Simulation summary

YLuAl2O6 (P-3m1, trigonal), +1.6% biaxial strain in the (0001) plane by DFT-PBE -> theoretical energy gap 3.49 eV
Na3Sb (P6_3/mmc, hexagonal), on the lattice of Na3As by DFT-PBEsol -> mean distance to the closest neighbouring atom 2.945 Å, average distance from the Sb site to its 11 nearest neighbors 3.123 Å